First-principles data

IrRh(1 0 0) surface (Pmmn), 12.1 Å thick film by HSE06 (remark: doubtful) → DOS within ~0.2 eV of EF 0.894 states/eV per atom
Zn2PAt(1 1 0) surface (I-42d), 4.2 Å thick film by PBEsol → E_vac − E_VBM 5.7 eV
CaC6 (P6_3/mmc), point defect La_Ca, substituted fraction x = 1/8 by MS-B86bl (remark: doubtful: it includes the strain energy of another functional's geometry) → energy of substitution -0.6 eV
BaRh4Sn6(0 0 1) surface (I-42m), 14.4 Å thick film by HSE12s (remark: doubtful: it includes the strain energy of another functional's geometry) → surface energy 1.0 J/m2
Fr2AgAuCl6(1 0 0) surface (I4/mmm), 3.6 Å thick film by PET-MAD-S 1.6 (machine-learned potential) → surface energy 0.2 J/m2
SrPtAl2 (R-3m) by PBEsol → E_form -0.7 eV atom⁻¹
CdHg2Zn2Se5(11-20) surface (R3m), 6.3 Å thick film by HSE06 → surface energy 0.3 J/m2
TiMo3 (Fm-3m) by r2SCAN → unit-cell parameter a 6.290 Å
Sc3Te2S2 (P-1), P substituting for S, 1 in 10 by PET-MAD-S 1.6 (machine-learned potential) → energy of substitution 1.0 eV
Al3BP3As (Pmm2) by HSE06 → unit-cell parameter a 3.698 Å, unit cell dimension b 7.511 Å, cell parameter along the c axis 5.340 Å
CdHg5Se2Te4 (Cm) by PBEsol → unit-cell parameter a 14.96 Å, unit cell dimension b 4.518 Å, cell parameter along the c axis 12.74 Å
NiSe2O5 (C2/c), neutral O vacancy (site 2 of 3), 32-atom cell by PBEsol (remark: doubtful: the cell isn't fully relaxed) → net spin magnetic moment per cell 0.000 μB, maximum site-projected spin moment 1.542 μB
Na2HfI6 (R-3) by PET-OMat-S+D3(BJ) (machine-learned potential) (remark: without LO-TO splitting) → highest optical phonon frequency at Γ 167 cm⁻¹
BaMg2PtSi (I4mm), neutral point defect V_Mg, 25 atoms per supercell by r2SCAN → average outward displacement of the defect's nearest neighbors 0.126 Å, maximum host-atom displacement 0.214 Å
VAu3 (P4/nmm), (110) surface, 4.4 Å film by r2SCAN → work function Φ 4.9 eV
ZrAuGe2 (P4/nmm), point defect Si_Ge (next to 4 Ge and 4 Zr), substituted fraction x = 1/16 by r2SCAN → energy of substitution 0.1 eV